Computed values

Pd3Al (I4/mmm); RPA@r2SCAN; ΔHf: -0.61 eV per atom
MgPb5Se3S3 (P4/mmm); PBEsol; ΔHf: -0.64 eV per atom
Zr2C3 (Cmcm); r²SCAN; ΔHf: -0.22 eV per atom
Sn4AgNi2 (R-3m); PET-OMat-S (machine-learned potential); ΔHf: -0.16 eV per atom
NiSn2 (Fmmm); r²SCAN (remark: doubtful: it includes the strain energy of another functional's geometry); ΔHf: -0.03 eV per atom
CSi3 (P-4m2); PBEsol; ΔHf: 0.24 eV per atom
β-mercuric sulfide; vdW-DF3-opt2 (remark: doubtful: it includes the strain energy of another functional's geometry); ΔHf: -0.21 eV per atom; vs experiment: formation enthalpy -53.6 kJ/mol (metacinnabar, 298 K)
MgPd4Zn4 (I4/mmm); r²SCAN; ΔHf: -0.46 eV per atom
AuRhFe (P4/nmm); SCAN+rVV10 (remark: doubtful: it includes the strain energy of another functional's geometry); ΔHf: -0.05 eV per atom
Hg4Zn4S7Se (P3m1); PET-OMat-S (machine-learned potential) (remark: doubtful: it includes the strain energy of another functional's geometry); ΔHf: -0.42 eV per atom
Ni6TaSi (P4/mmm); optB88-vdW (remark: doubtful: it includes the strain energy of another functional's geometry); ΔHf: -0.36 eV per atom
TaTi5 (P6/mmm); HSE06 (remark: doubtful: it includes the strain energy of another functional's geometry); ΔHf: 0.03 eV per atom
Au2MgSiS4 (I-42m); PBEsol; ΔHf: -0.51 eV per atom
BiAuPbSe3 (P21/m); PBEsol; ΔHf: -0.28 eV per atom
LiH3N3C3S3Cl (R3m); HSE06; ΔHf: -0.26 eV per atom
Ga2Au2HfMg2 (R-3m); PBEsol; ΔHf: -0.46 eV per atom
Au3Ca2P (R-3m); LDA (remark: doubtful: it includes the strain energy of another functional's geometry); ΔHf: -0.63 eV per atom
CaAg2S4 (I41/a); optPBE-vdW; ΔHf: -0.63 eV per atom
NbHf7C2N2 (Pmm2); PBEsol; ΔHf: -1.02 eV per atom
Ba2CuO2Cl2 (I4/mmm); LAK (remark: doubtful: it includes the strain energy of another functional's geometry); ΔHf: -2.43 eV per atom
B2AsBi (R3m); PET-MAD-S 1.6 (machine-learned potential); ΔHf: 0.44 eV per atom
Ta2Se5 (Cmmm); PBEsol; ΔHf: -0.36 eV per atom
K2Zr2O5 (C2/m); PBEsol; ΔHf: -2.82 eV per atom
KGdS2 (R-3m); HSE06 (remark: doubtful: it includes the strain energy of another functional's geometry); ΔHf: -2.02 eV per atom
Bi4SiS4 (Cc); vdW-DF (remark: doubtful: it includes the strain energy of another functional's geometry); ΔHf: -0.33 eV per atom
Zn2Pb5Se2Te5 (R3m); BEEF-vdW (remark: doubtful: it includes the strain energy of another functional's geometry); ΔHf: -0.37 eV per atom
LiSbSe2 (R-3m); PBEsol; ΔHf: -0.65 eV per atom
Ba3MgTa2O9 (P-3m1); r²SCAN; ΔHf: -3.31 eV per atom
RbLiWO4 (P63); AM05; ΔHf: -2.26 eV per atom
Sc4YBN6 (P2/m); PET-MAD-S 1.6 (machine-learned potential); ΔHf: -1.42 eV per atom
InCdAg6 (P4/mmm); HSE06; ΔHf: -0.07 eV per atom
AuIrZr2 (Pmc21); PET-OMat-S (machine-learned potential); ΔHf: -0.76 eV per atom